Computed values

Formula; Symmetry; Case; Functional; Remark; Result
bond cleavage in adsorbed NH₃ yielding NH₂* + H* on the Mo/Si termination of tetragonal MoSi₂(110); -; -; rev-vdW-DF2; this method missed its lab check; "reaction barrier measured from the adsorbed reactant 1.57 eV; saddle-point energy with respect to the gaseous reactant 0.36 eV"
GaAs; F-43m; interstitial Cu at the intrinsic stacking fault on (111), charge +1; r2SCAN (VASP); "not checked against measurements; uncertain by about 0.005 eV from the potential step across the fault"; minimum segregation energy over sites in the planar fault, for the side of the polar fault on which the defect has the lower energy, negative if bound to the fault -0.089 eV
amorphous Ta₃N₅ network; -; reaction Ta-N + HF → Ta-F + H-N of one molecule with one Ta-N bond, single 1.96 Å bond picked for low TS energy, attacked Ta 5-fold coordinated by N, leaving N 3-fold coordinated by Ta with its other bonds at 98° and 151° to this one; PBE0-D3(BJ) on r2SCAN+rVV10 geometries; "the same calculation in r2SCAN+rVV10 missed its lab check on reaction energies; a learned potential made the glass; other bonds change too; the search is unsure in glasses with a metal; the molecule falls apart with no barrier; the attacked bond doesn't fully break"; ΔEr with respect to the isolated gas molecule and the empty glass host (exothermic if < 0) -0.68 eV
amorphous SiBCN (hydrogen content 8 at.%, cell composition Si₂₈B₂₄N₅₄C₈H₁₀); -; reaction Si-N + H2 → Si-H + H-N of one molecule with one Si-N bond, mean from a sample of 3 typical bonds; rev-vdW-DF2 on r2SCAN+rVV10 geometries; "barely checked against measurements; the glass is a bond-switching model; this glass's gap and easiest reactions may be those of defects; probably about 0.2 eV too low, to judge by coupled cluster on molecules; many such bonds gave no path; at some sites the attacked bond doesn't fully break"; "barrier height ΔE‡ relative to the infinitely separated molecule and glass 2.60 eV; energy barrier relative to the most stable pre-reaction complex at the bond 2.38 eV"